amorphous Si3N4 surface carrying 4.3 × 10¹⁴ NH2/cm² and 4.3 × 10¹⁴ NH/cm², band of the Si-N stretch of NH bonded to two Si (mixed with the Si-N stretch of NH2 bonded to Si; one mode per cell) at the reacting site before the step N-H* + Hf(NMe2)4 → N-Hf(NMe2)3* + HNMe2, 1.2 nm² per periodic cell
functional: rev-vdW-DF2
remark: one small patch, and a learned potential made the glass
average length of the stretching bonds: 1.720 angstrom

α-cristobalite SiO2(101) with a single-silanol density of 4.9 nm⁻², band of the O-H stretch of OH bonded to Al (2 modes per cell) at the reacting site before the step Al-O-H* + Hf(NMe2)4 → Al-O-Hf(NMe2)3* + HNMe2 (earlier: AlMe3 monomer binds at O-H and loses Me as CH4, then H2O replaces the grafted group's Me with OH, releasing CH4 (twice)), 1.6 nm² per periodic cell
functional: rev-vdW-DF2
average length of the stretching bonds: 0.967 angstrom

bare Au(111), band of the antisymmetric C-H stretch of CH3 bonded to Si (6 modes per cell) at the reacting site after the step SiMe3(NMe2) → SiMe3* + NMe2*, 1.2 nm² cell
functional: GGA-PBEsol
remark: the real surface's full reconstruction is left out; the product may have lower forms
average length of the stretching bonds: 1.104 angstrom

otherwise hydrogen-terminated Si(110) surface, band of the Si-H stretch of SiH bonded to two Cl and Ge (one mode per cell) at the reacting site after the step SiHCl3(g) → SiHCl2* + Cl* (at two bonded surface atoms (bare Ge and bare Ge)), 1.3 nm² per periodic cell
functional: GGA-PBEsol
remark: the product may have lower forms
average length of the stretching bonds: 1.491 angstrom

Ru(0001) with a (2×2) O adlayer at quarter-monolayer coverage in hcp hollows, band of the antisymmetric C-H stretch of CH3 bonded to Si (6 modes per cell) at the reacting site after the step SiMe3(NMe2) → SiMe3* + NMe2*, 1.0 nm² per periodic cell
functional: rev-vdW-DF2
remark: the product may have lower forms
average length of the stretching bonds: 1.103 angstrom

amorphous InGaZnO4 with 6.9 OH/nm², band of the antisymmetric C-H stretch of CH3 bonded to C (6 modes per cell) at the reacting site before the step O-SiH2(NHtBu)* + H2O → O-SiH2(OH)* + tBuNH2 (earlier: SiH2(NHtBu)2 binds at O-H and loses NHtBu as tBuNH2), 1.2 nm² per periodic cell
functional: GGA-PBEsol
remark: one small patch, and a learned potential made the glass
average length of the stretching bonds: 1.104 angstrom

hydroxylated α-Al2O3(0001), with 15.3 bridging OH per nm², band of the Al-O stretch of OH bonded to two Al (mixed with the bend of OH bonded to two Al; the lower in wavenumber of 2 such; one mode per cell) at the reacting site after the step O-H* + Hf(MeCp)2Me(OMe) → O-Hf(MeCp)2(OMe)* + CH4, 1.4 nm² cell
functional: GGA-PBEsol
remark: the product may have lower forms
average length of the stretching bonds: 1.836 angstrom

bare Mo(110) surface, band of the symmetric N-C stretch of CH3 bonded to N (one mode per cell) at the reacting site after the step SiMe3(NMe2) → SiMe3* + NMe2*, 1.1 nm² per periodic cell
functional: rev-vdW-DF2
remark: the product may have lower forms
average length of the stretching bonds: 1.473 angstrom